Within r²SCAN, Ca$_{3}$PdAl$_{3}$Si$_{2}$ in P$\bar{6}$2m is found to have a G-modulus of 55.4 GPa, an elastic modulus of 133 GPa, a Poisson's ratio ν of 0.20, a density of 3.35 g/cm³, a hydrostatic bulk modulus of 74.4 GPa and a universal anisotropy factor A$_{U}$ of 0.19. SrAu2Al4 in Pnma was studied in r²SCAN, where its ρλ along the worst axis equals 66.6 ×10⁻¹⁶ Ω m². Within r2SCAN+rVV10, BaPtAs$_{2}$ in Cm is found to have a distance between the nearest platinum and arsenic atoms of 2.48 angstrom, a minimum As–As interatomic distance of 2.49 angstrom and a distance between the nearest barium and platinum atoms of 3.16 angstrom. BaS$_{2}$ in I4/mcm was studied in r2SCAN + spin-orbit coupling, where its VB spin splitting equals 0.00 meV, its α (VB spin splitting) equals 0.00 eV Å, its conduction-electron spin splitting equals 0.00 meV and its conduction-band spin-splitting coefficient α equals 0.00 eV Å.